Task: estimate the r2SCAN meta-GGA result for Fr₅BrClI₃ (space group P1̄) (P1-type order, 42% pairs of dissimilar atoms).
Answer: volume per atom 56.4 Å³/atom